DFT results

[DFT (r2SCAN)] ZrSi (Cmcm), interstitial Si: relaxation volume (192-site supercell) = 20.1 Å³, distance from the defect atom to the nearest Si atom = 2.28 Å, Bader charge of the Si defect atom = -1.22 e
[r2SCAN ΔSCF on r2SCAN+rVV10 geometries] adsorbate-free W(110), surface W atom (bonded to 10 W, and to O of the adsorbate; 0.1 Å above the adsorbate-free surface's top heavy atom) beside reacted AlMe2(OiPr) (split into C4H10AlO (on W) and CH3 (on W)), coverage = 0.88/nm2 (remark: its lab check passed, but had no case like this; other products may be lower): core-level W 4f7/2 binding energy (from the Fermi level, calibrated to one measured line) = 31.51 eV, core-level W 4f7/2 binding-energy shift (relative to the substrate's own line) = 0.12 eV, initial-state part of the W 4f7/2 shift (relative to the substrate's own line) = 0.27 eV, final-state (screening) part of the W 4f7/2 shift (relative to the substrate's own line) = -0.15 eV
[DFT (r2SCAN)] amorphous In-Ga-Zn oxide (In:Ga:Zn = 1:3:2), O atom (bonded to 1 In, 2 Ga and 1 Zn; 3.43 Å from the defect) at interstitial H (charge +1; as a hydroxyl; nearest metals Ga at 2.4 Å, Ga at 2.5 Å, Ga at 2.5 Å, Ga at 2.7 Å and In at 3.2 Å) (remark: such values missed their lab check; a learned potential made the glass; the sign means little, as η is near 1): quadrupole coupling C_Q of ¹⁷O = -3.33 MHz, field-gradient asymmetry η = 0.90
[DFT (PBEsol)] one Bi atom on the otherwise adsorbate-free, distorted (100) surface of cubic TaN, before reaction with the surface (remark: the same calculation in r2SCAN+rVV10 missed its lab check; a soft, vacancy-free slab, unlike the real crystal): binding energy against the free atom (positive if bound) = 2.97 eV
[DFT (r2SCAN)] monoclinic ZrO2, Re substitutional on Zr, overall spin moment 3 μB when the defect charge is 0, 2 μB when it is -1: mass-weighted displacement ΔQ between the charge states (0/-1) = 1.29 amu^½ Å, largest displacement of an atom between the charge states (0/-1) = 0.14 Å
[rev-vdW-DF2//r2SCAN+rVV10] hydroxylated α-Al2O3(0001) surface (15.3 bridging OH/nm²), etch step *Al + *OH + HCl(g) + H2O(g) → *Al-Cl + H2O(g) + H2O(g) (HCl turning OH into H2O, with H2O as the proton's relay), surface unit cell of 1.37 nm² (remark: not checked against measurements; a barrierless path may exist; a higher saddle may lie on the way; a lower path may exist; the saddle covers only a later part of the step; the saddle may be that of another motion): activation barrier (from the start of the path) = 0.93 eV, transition-state energy (relative to the separated reactants) = -0.40 eV, overall barrier (largest rise from any state to a later one, desorption included) = 1.64 eV
[RPBE//rev-vdW-DF2] Ni(CO)4(ads) on (Al,Ni)-terminated NiAl(110) with CH3(ads) already present at 5.3 nm⁻², 0.94 nm² surface supercell (remark: the same calculation in rev-vdW-DF2 missed its lab check on clean surfaces; the layer rearranges into a lower form than its reference; it binds differently on the clean surface): change in adsorption energy from the clean surface (positive if weaker) = -0.40 eV
[CCSD(T)//ωB97X-D3(BJ)] gas-phase dissociative electron attachment e⁻ + SbH2(NMe2) → SbH(NMe2) + H⁻ (remark: not checked against measurements): thermochemical threshold energy at 0 K = 1.94 eV
[DD-r2SCAN + one-dimensional multiphonon theory with HSE06 coupling] 4H-SiC, interstitial Mo atom, overall spin moment 2 μB when the defect charge is +2, 1 μB when it is +1 (remark: the spin is unsure; from an extrapolated curve; such values missed their lab check badly, and real capture can be far faster): direct multiphonon capture cross-section at 300 K (hole capture at charge +1) = 9.6e-21 cm²
[PBEsol on HSE06 geometries] α-quartz SiO2, As-N pair (As_Si–N_O), charge +1, spin 1/2, about C1 symmetry, nucleus: As with 3 O at 1.68 Å and 1 N at 1.76 Å, part of the defect, 1.76 Å from the atom with the most spin (remark: the isotropic part lacks core polarization; in a test radical the isotropic part was over 25% off the all-electron value): isotropic ⁷⁵As hyperfine coupling a = -115 MHz, axial ⁷⁵As hyperfine coupling b (A∥ = a + 2b) = -2.78 MHz
[scalar-relativistic r2SCAN] an isolated pair of neutral Te and I atoms, lowest electronic state found, spin-unrestricted: net number of unpaired spins (1.5 Å apart) = 1, net number of unpaired spins (1.6 Å apart) = 1, net number of unpaired spins (1.8 Å apart) = 1, net number of unpaired spins (2 Å apart) = 1, net number of unpaired spins (2.2 Å apart) = 1, net number of unpaired spins (2.4 Å apart) = 1
[rev-vdW-DF2] the reaction Si2H6* → SiH3SiH2* + H* on Si-terminated NbSi2(10-12) (remark: not checked against measurements): reaction energy (each species adsorbed separately) = -1.02 eV